{"formula": "MgS", "sg": "R3m", "xc": "DFT-r2SCAN", "energy above hull [meV/atom]": 25, "cohesive energy [eV/atom]": 3.98, "density [g/cm³]": 2.06, "measured": "MgS (Fm-3m): cohesive energy = 4 eV per atom (from formation heats); MgS (cubic, Fm-3m): density = 2.68 g/cm³ (298 K)"}
{"formula": "Ni8ZnGe2", "sg": "C2/m", "xc": "DFT-r2SCAN", "mean Bader charge (Ni) [e]": -0.08, "mean Bader charge (Zn) [e]": 0.29, "mean Bader charge (Ge) [e]": 0.18}
{"formula": "CsRa₂Ni₂F₉", "sg": "R3m, rhombohedral", "xc": "r2SCAN+U", "energy above hull [meV/atom]": 5, "density [g/cm³]": 6.63, "formation energy with spin-orbit coupling [eV/atom]": -3.197}
{"formula": "MgZn₂Al", "sg": "P4/mmm, tetragonal", "xc": "DFT-r2SCAN", "states at the Fermi level per eV per atom of its element (Zn 3d)": 0.010, "states at the Fermi level per eV per atom of its element (Al 3p)": 0.42}